DFT results

r2SCAN+rVV10 gives Si2H6 adsorbed on α-cristobalite SiO2(101) with 4.9 F per nm² (molecular adsorption, coverage 0.61 nm⁻²) an adsorption-induced change in vacuum level, ΔE_vac of -0.07 eV.